DFT results

We ran PET-MAD-S 1.6 (machine-learned potential) on PdPb2Sn2 (P2/c) (remark: without LO-TO splitting) and found that its top zone-centre optical mode is 142 1/cm.
We ran PBEsol on AgCuSn (I4/mmm) (remark: without LO-TO splitting) and found that its top zone-centre optical mode is 182 1/cm.
We ran SCAN on neutral P_i in ordered InP0.125Sb0.875 (P1) (32-atom cell, chemical potentials of the pure elements) (remark: doubtful: it includes the strain energy of another functional's geometry) and found that its energy of formation is 2.02 eV.
We ran PBE on Ba2Pb2Hf2ZrTiO12 (Fmmm) and found that its V/N is 14.2 Å^3/atom.
When the (100) surface of TaNbN2 (Imm2) (7.2 Å film) is calculated with PBEsol, the electron work function is 4.81 eV.
We ran PBEsol on the (10-10) ordered Sc0.5Ga0.5N surface (R-3m) (slab thickness = 4.5 Å) (remark: doubtful: the gap is so narrow that the bands may be crossed or inverted) and found that its theoretical smallest valence-to-conduction band gap at the same k-point is 0.060 eV.
We ran PET-OMAD-S (machine-learned potential) on ordered Ta0.8Nb0.2C (C2/m) and found that its softest optical mode frequency at q = 0 (negative if unstable) is 86.99 1/cm.
When Cd substituting for Ga in Sc2GaN3 (P-3m1) (1 in 4) is calculated with PBEsol, the energy of substitution is 2.87 eV.